Relaxed structures from a DFT study of these cases:
- an O vacancy with 2 N in place of 2 O beside it near the interface of amorphous Al2O3 on amorphous InGaZn4O7
- an O vacancy near the interface of amorphous Al2O3 on amorphous InGaZn4O7

They can include metastable forms and reference structures, such as a clean host or a free molecule. Learned potentials proposed many of the starting structures, and made any amorphous part.

A periodic cell (Al52Ga11In11N2O152Zn44, charge +4), relaxed in r2SCAN:
272
Lattice="11 0 0 0 11 0 0 0 25.5228" pbc="T T T"
O 2.27 0.36 0.098
Al 3.713 1.378 0.124
Zn 3.683 4.439 0.13
O 5.646 3.973 0.219
O 8.619 7.758 0.197
Zn 0.639 1.366 0.263
Al 10.777 4.613 0.415
Zn 2.297 7.004 0.412
Zn 5.142 8.666 0.397
Zn 10.564 7.947 0.5
Ga 6.709 0.508 0.553
O 7.036 9.73 0.601
In 7.597 5.801 0.72
O 3.26 8.863 0.806
O 6.04 7.206 1.432
Zn 8.666 2.334 1.452
O 3.026 5.631 1.483
O 4.009 1.918 1.774
O 10.463 1.579 1.851
O 7.806 3.979 2.129
O 0.895 7.637 2.127
In 7.759 8.436 2.148
O 6.917 1.362 2.162
O 10.908 4.5 2.202
In 5.769 3.203 2.322
Zn 4.506 6.543 2.41
Zn 1.393 5.735 2.628
O 8.715 6.594 2.604
Zn 2.402 8.909 2.636
Zn 10.666 10.899 2.771
O 9.544 9.341 2.982
O 1.665 10.687 3.033
Ga 3.057 0.963 3.063
Zn 0.343 2.796 3.204
O 4.913 4.889 3.339
Zn 10.489 7.661 3.557
In 8.95 4.828 3.706
O 3.788 7.9 3.654
O 6.942 9.554 3.678
O 4.389 10.976 3.846
Zn 6.303 0.599 3.862
O 2.156 2.401 3.885
O 5.47 2.502 4.418
O 1.961 5.446 4.495
Zn 5.245 8.963 4.458
In 3.463 3.847 4.623
Ga 8.64 9.976 4.631
O 10.268 0.146 4.789
O 10.195 3.352 4.754
Zn 5.734 5.778 4.862
O 0.93 8.376 4.899
Zn 1.069 10.326 5.016
O 9.958 6.312 5.101
Zn 2.615 7.28 5.109
O 7.553 5.031 5.333
O 7.635 0.384 5.381
O 6.335 7.401 5.621
Zn 4.245 0.533 5.714
In 0.374 4.827 5.782
Zn 9.354 1.553 5.861
O 8.905 8.628 5.872
Ga 8.104 6.86 5.994
O 4.626 4.665 6.104
O 2.368 0.191 6.186
In 6.415 3.266 6.186
O 4.927 9.734 6.233
In 10.746 7.965 6.627
O 1.774 3.547 6.732
Zn 1.385 1.664 6.773
O 3.24 7.622 6.896
Zn 6.575 10.727 6.883
O 5.354 1.428 7.095
O 8.127 2.418 7.126
Zn 5.301 8.094 7.233
Zn 2.829 9.544 7.351
O 10.66 1.401 7.541
O 0.491 6.132 7.505
O 8.601 6.844 7.844
O 0.869 9.231 7.76
Zn 4.583 5.074 7.984
O 6.15 3.978 8.265
Zn 2.209 6.785 8.266
O 6.62 9.546 8.406
Zn 9.65 2.782 8.455
Zn 0.002 10.752 8.502
Zn 4.127 1.14 8.57
Ga 1.891 3.758 8.582
O 5.489 6.738 8.603
Zn 6.825 2.191 8.68
Zn 7.196 5.572 8.834
Zn 10.161 5.667 8.945
O 3.736 10.263 8.952
O 2.6 2.147 9.106
O 8.732 4.367 9.216
O 3.041 5.06 9.184
In 8.038 8.373 9.32
O 0.322 3.889 9.492
O 9.471 9.935 9.598
O 5.61 1.266 9.968
O 8.466 1.868 10.003
O 2.504 7.593 9.996
Zn 5.553 10.155 10.025
Zn 4.634 7.319 10.185
O 1.005 10.974 10.201
O 10.503 6.828 10.483
Ga 8.446 0.165 10.614
O 7.564 6.756 10.551
In 2.671 9.642 10.671
Ga 8.294 3.554 10.849
In 1.939 1.676 11.025
O 7.207 9.948 11.138
Zn 3.408 4.896 11.204
Ga 1.163 7.103 11.16
Zn 10.728 9.902 11.212
O 4.605 8.916 11.297
O 6.542 3.748 11.391
Zn 0.247 4.306 11.441
Ga 5.377 2.302 11.453
O 4.734 6.154 11.802
Zn 9.114 6.613 11.835
O 3.7 3.067 11.888
O 9.419 4.489 11.906
O 3.035 0.231 12.011
Zn 6.543 5.674 11.952
O 1.019 8.739 12.004
O 1.692 5.573 12.112
O 9.479 0.074 12.187
O 0.465 2.502 12.233
O 5.503 1.174 12.965
Zn 4.819 7.841 12.954
Zn 7.738 9.671 12.961
Ga 9.919 1.634 13.078
O 8.205 2.371 13.234
O 7.898 6.022 13.327
O 9.135 8.33 13.278
Al 3.986 0.275 13.43
Zn 0.023 8.555 13.714
Zn 8.666 4.289 13.827
O 3.094 7.393 13.84
Zn 4.042 3.09 13.924
Al 2 6.003 13.963
O 6.501 8.245 14.146
Zn 1.112 2.808 14.178
O 0.385 6.724 14.274
O 4.307 9.737 14.298
O 0.033 1.159 14.424
Ga 6.814 1.722 14.35
O 2.512 4.253 14.358
O 10.411 3.91 14.511
Al 8.113 7.369 14.488
O 3.19 1.222 14.712
O 7.137 10.725 14.663
Al 2.904 8.751 14.938
O 1.334 9.598 14.852
N 5.371 2.594 15.336
Al 5.856 9.529 15.298
N 7.168 4.911 15.593
Al 0.359 10.912 15.565
O 7.099 6.136 15.754
O 8.111 1.763 15.863
O 9.307 7.514 15.924
O 9.701 10.201 15.927
O 2.008 6.128 16.027
Al 8.195 0.049 16.073
Al 0.293 6.801 16.05
Al 4.247 1.268 16.154
Al 10.537 3.961 16.197
Al 2.609 4.478 16.223
O 4.39 5.126 16.174
O 1.211 3.254 16.362
Al 5.687 3.985 16.468
O 5.192 10.827 16.543
O 3.363 8.305 16.59
O 6.705 8.854 16.775
O 8.94 3.825 17.026
Al 9.819 8.816 17.011
O 0.659 0.58 17.104
O 10.649 5.521 17.066
O 0.498 8.268 17.107
Al 3.567 6.396 17.415
Al 8.024 2.35 17.525
Al 1.507 1.966 17.566
O 3.255 1.539 17.654
O 7.689 0.203 17.815
Al 2.103 8.642 17.85
Al 9.134 5.35 17.936
O 6.391 3.099 17.965
O 2.949 4.66 17.979
Al 6.539 7.563 18.009
Al 6.093 10.323 18.029
O 7.87 6.449 18.405
O 5.15 6.505 18.379
O 2.554 7.185 18.684
O 9.466 9.411 18.656
O 9.211 1.906 18.804
O 2.376 10.102 18.777
O 1.083 2.882 19.005
O 5.94 8.891 19.113
Al 3.442 0.503 19.176
Al 9.122 0.151 19.264
O 5.216 0.355 19.288
Al 10.367 3.043 19.542
O 9.348 4.535 19.504
Al 2.536 4.196 19.597
Al 5.784 3.227 19.651
O 3.994 3.088 20.045
Al 5.218 6.002 20.113
O 0.784 8.449 20.142
Al 10.043 8.546 20.095
O 10.756 0.264 20.226
O 6.502 4.79 20.161
O 1.145 5.261 20.17
Al 8.18 5.596 20.369
Al 2.062 6.97 20.38
Al 1.286 10.194 20.355
O 9.208 7.091 20.452
O 7.876 10.952 20.546
O 3.613 5.582 20.639
Al 5.041 8.715 20.645
O 2.528 0.491 20.74
Al 6.213 0.46 20.911
O 3.325 8.393 21.026
O 6.05 2.205 21.053
O 10.722 2.912 21.24
O 5.896 7.233 21.185
Al 0.68 4.365 21.602
O 5.364 10.081 21.641
O 9.564 9.237 21.656
Al 4.382 2.701 21.835
Al 10.959 1.22 21.882
O 2.327 3.778 22.095
O 8.475 5.611 22.149
O 1.903 6.651 22.181
Al 9.082 7.372 22.236
O 0.889 10.322 22.324
Al 8.456 10.522 22.253
Al 2.499 0.386 22.567
O 9.357 1.1 22.602
Al 3.373 5.359 22.577
O 4.121 1.19 22.703
O 4.833 4.138 22.806
Al 3.039 8.093 22.804
O 6.904 0.412 22.942
O 7.671 8.003 23.019
O 1.279 1.647 23.09
O 10.859 4.882 23.064
Al 6.037 7.262 23.128
O 4.284 6.863 23.169
O 10.523 7.571 23.27
O 7.657 3.407 23.43
Al 10.662 9.387 23.426
Al 5.149 10.628 23.401
Al 9.048 4.616 23.454
O 3.276 9.92 23.478
Al 8.011 1.688 23.597
Al 0.879 6.41 23.714
Al 1.816 3.28 23.885
O 8.997 9.973 23.928
Al 6.134 4.252 24.03
O 2.382 5.121 24.143
O 5.78 8.924 24.089
O 6.617 5.921 24.222
O 1.999 7.92 24.254
Al 7.76 8.903 24.602
O 3.232 2.777 24.791
O 5.123 0.452 25.097
O 0.361 9.604 25.108
Al 2.182 9.633 25.062
O 0.55 3.21 25.192
O 9.15 4.723 25.224
O 8.077 1.48 25.316
O 0.403 6.195 25.466

A periodic cell (Al52Ga11In11N2O152Zn44, charge +5, net moment 1 μB), relaxed in HSE06:
272
Lattice="11 0 0 0 11 0 0 0 25.5228" pbc="T T T"
O 2.283 0.358 0.093
Al 3.722 1.378 0.095
Zn 3.685 4.439 0.09
Zn 0.648 1.374 0.198
O 5.638 3.965 0.191
O 8.632 7.791 0.218
Al 10.788 4.631 0.371
Zn 2.334 7.001 0.358
Zn 10.594 7.965 0.434
Zn 5.165 8.693 0.389
Ga 6.729 0.533 0.516
O 7.05 9.756 0.613
In 7.636 5.864 0.695
O 3.275 8.861 0.78
Zn 8.694 2.36 1.408
O 3.054 5.645 1.461
O 6.09 7.252 1.459
O 4.043 1.906 1.746
O 10.491 1.591 1.827
O 6.946 1.395 2.126
O 7.832 4.026 2.095
O 0.906 7.652 2.103
In 5.801 3.223 2.249
O 10.914 4.523 2.165
In 7.786 8.498 2.164
Zn 4.53 6.559 2.377
Zn 1.404 5.762 2.576
Zn 2.418 8.909 2.601
O 8.736 6.657 2.658
Zn 10.714 10.916 2.747
Ga 3.089 0.97 3.036
O 9.557 9.388 3.001
O 1.701 10.693 3.049
Zn 0.382 2.83 3.139
O 4.956 4.897 3.3
Zn 10.489 7.68 3.506
O 3.825 7.91 3.641
In 8.957 4.847 3.683
O 7.007 9.655 3.737
Zn 6.316 0.633 3.816
O 2.194 2.429 3.827
O 4.414 10.985 3.841
O 5.482 2.501 4.346
Zn 5.278 8.978 4.44
In 3.482 3.886 4.507
O 1.965 5.447 4.464
O 10.23 3.371 4.732
Ga 8.711 10.017 4.672
O 10.303 0.163 4.787
Zn 5.778 5.759 4.841
O 0.95 8.368 4.859
Zn 1.108 10.324 5.025
O 9.96 6.3 5.123
Zn 2.639 7.287 5.082
O 7.575 4.986 5.327
O 7.662 0.451 5.473
O 6.385 7.388 5.579
Zn 4.247 0.492 5.708
Zn 9.567 1.666 5.793
In 0.41 4.84 5.771
O 8.945 8.642 5.888
Ga 8.148 6.862 5.956
In 6.335 3.235 6.101
O 4.604 4.641 6.054
O 2.388 0.205 6.211
O 4.958 9.707 6.228
In 10.798 7.94 6.574
O 1.72 3.561 6.788
Zn 1.473 1.662 6.919
O 3.25 7.615 6.885
Zn 6.558 10.681 6.907
O 8.046 2.239 6.955
O 5.341 1.408 7.099
Zn 5.309 8.042 7.202
Zn 2.829 9.528 7.365
O 0.513 6.136 7.504
O 10.664 1.429 7.558
O 0.848 9.295 7.636
O 8.616 6.825 7.825
Zn 4.602 5.034 7.951
O 6.212 3.929 8.153
Zn 2.267 6.788 8.295
O 6.657 9.491 8.423
O 5.546 6.659 8.537
Zn 10.993 10.729 8.507
Zn 4.097 1.114 8.577
Ga 1.897 3.794 8.615
Zn 6.778 2.159 8.664
Zn 9.865 2.743 8.665
Zn 7.239 5.548 8.705
Zn 10.171 5.694 8.94
O 3.748 10.239 8.959
O 2.537 2.125 9.072
O 8.751 4.311 9.129
O 3.085 5.052 9.182
In 8.146 8.363 9.267
O 0.336 3.915 9.553
O 9.466 9.967 9.607
O 5.578 1.271 9.959
O 8.453 1.873 9.971
O 2.284 7.611 9.994
Zn 5.557 10.132 10.006
O 1.054 10.936 10.178
Zn 5.321 7.241 10.333
O 10.329 6.9 10.469
Ga 8.441 0.176 10.641
O 7.409 6.849 10.557
In 2.715 9.541 10.666
Ga 8.252 3.578 10.789
In 1.955 1.627 11.03
Zn 3.363 4.986 11.21
Ga 0.998 7.128 11.167
O 7.172 10.019 11.159
Zn 10.762 9.951 11.226
O 4.65 8.813 11.252
O 6.524 3.706 11.382
Ga 5.325 2.276 11.456
Zn 0.225 4.287 11.53
O 9.347 4.588 11.83
O 3.67 3.083 11.858
O 4.779 6.101 11.892
Zn 8.931 6.682 11.854
O 3.072 0.176 11.98
O 1.615 5.605 12.107
O 0.939 8.732 12.065
O 9.489 0.076 12.18
O 0.458 2.464 12.218
Zn 6.452 5.424 12.325
O 5.479 1.195 12.979
Zn 4.723 7.833 12.977
Zn 7.625 9.611 12.96
Ga 9.93 1.595 13.113
O 8.233 2.376 13.24
O 9.016 8.217 13.256
Al 3.969 0.283 13.435
O 7.79 5.853 13.613
Zn 8.839 4.253 13.733
Zn 10.936 8.515 13.746
Zn 4.04 3.132 13.927
O 3.023 7.395 13.852
Al 1.935 5.999 13.986
O 6.441 8.259 14.14
Zn 1.177 2.714 14.22
O 2.489 4.259 14.347
O 0.311 6.694 14.292
O 4.25 9.743 14.308
O 0.058 1.101 14.42
Ga 6.824 1.72 14.365
O 10.479 3.841 14.51
Al 8.021 7.37 14.565
O 7.095 10.718 14.633
O 3.183 1.265 14.693
O 1.269 9.568 14.89
Al 2.843 8.745 14.959
N 5.381 2.629 15.326
Al 5.81 9.557 15.298
Al 0.311 10.884 15.609
O 8.073 1.697 15.857
O 9.239 7.525 15.933
O 9.654 10.182 15.947
O 1.954 6.117 16.022
O 6.808 6.464 16.03
Al 4.24 1.296 16.149
Al 0.25 6.784 16.068
Al 8.115 10.977 16.093
Al 10.555 3.914 16.206
Al 2.582 4.484 16.23
O 4.337 5.108 16.163
N 7.021 5.266 16.194
O 1.231 3.234 16.366
Al 5.628 3.979 16.515
O 5.174 10.851 16.535
O 3.326 8.294 16.594
O 6.752 8.963 16.771
O 9.016 3.678 17.05
O 10.557 5.499 17.017
Al 9.777 8.8 17.039
O 0.629 0.592 17.117
O 0.452 8.242 17.128
Al 3.558 6.391 17.43
Al 8.017 2.259 17.542
O 3.247 1.537 17.649
Al 1.498 1.96 17.591
O 7.664 0.245 17.839
Al 9.037 5.272 17.878
Al 2.067 8.63 17.866
O 6.383 3.074 17.962
O 2.939 4.665 17.984
Al 6.554 7.565 17.957
Al 6.08 10.34 18.034
O 5.151 6.514 18.361
O 7.887 6.472 18.47
O 2.546 7.179 18.682
O 9.454 9.422 18.675
O 2.363 10.104 18.763
O 9.185 1.886 18.867
O 1.063 2.894 19.005
O 5.925 8.884 19.074
Al 3.439 0.488 19.165
Al 9.13 0.148 19.304
O 5.205 0.345 19.294
Al 10.339 3.061 19.529
O 9.321 4.541 19.479
Al 2.545 4.208 19.61
Al 5.8 3.24 19.654
O 4.009 3.107 20.047
O 6.504 4.804 20.143
Al 5.23 6.017 20.098
O 0.801 8.461 20.126
Al 10.062 8.562 20.105
O 10.768 0.258 20.239
O 1.155 5.273 20.165
Al 8.191 5.648 20.329
Al 2.072 6.971 20.376
Al 1.297 10.197 20.36
O 9.255 7.106 20.474
O 3.625 5.597 20.633
Al 5.054 8.72 20.624
O 7.873 10.929 20.561
O 2.536 0.494 20.725
Al 6.217 0.459 20.913
O 6.061 2.205 21.044
O 3.339 8.4 21.009
O 10.713 2.931 21.229
O 5.911 7.246 21.172
Al 0.676 4.377 21.583
O 5.378 10.075 21.637
O 9.591 9.253 21.672
Al 4.405 2.705 21.825
Al 10.962 1.241 21.86
O 2.321 3.795 22.079
O 8.463 5.629 22.129
O 1.916 6.664 22.169
Al 9.095 7.376 22.239
O 0.922 10.313 22.315
Al 8.462 10.525 22.26
Al 2.509 0.391 22.547
O 9.366 1.104 22.592
Al 3.382 5.371 22.556
O 4.129 1.196 22.688
O 4.838 4.143 22.802
Al 3.056 8.103 22.78
O 6.911 0.424 22.936
O 10.861 4.905 23.044
O 7.689 8.01 23.025
O 1.283 1.65 23.067
Al 6.052 7.275 23.113
O 4.3 6.875 23.155
O 10.529 7.582 23.279
O 7.668 3.426 23.421
Al 9.05 4.639 23.425
Al 10.673 9.4 23.397
Al 5.159 10.633 23.386
O 3.299 9.929 23.466
Al 8.019 1.707 23.567
Al 0.889 6.421 23.687
Al 1.819 3.29 23.852
O 9.006 9.984 23.932
Al 6.147 4.27 24.016
O 2.396 5.133 24.125
O 5.808 8.937 24.09
O 6.618 5.94 24.234
O 2.011 7.937 24.226
Al 7.768 8.918 24.6
O 3.21 2.773 24.782
Al 2.199 9.64 25.031
O 5.138 0.46 25.081
O 0.379 9.623 25.078
O 0.544 3.223 25.153
O 9.159 4.766 25.198
O 8.091 1.504 25.286
O 0.43 6.207 25.446
